amorphous-phase Al₃O₃N, one He atom, at one cell's bottleneck, in a ring of 4 Al, 1 N and 3 O atoms, centred 1.7 Å from the nearest atom of the undisturbed glass, closest contact He to Al 1.87 Å, at the transition state by r2SCAN+rVV10 (remark: a learned potential made the glass) → Bader topological charge of He -0.07 e, largest atomic displacement u_max (glass atoms only) 0.27 Å, strain energy of the glass network 0.29 eV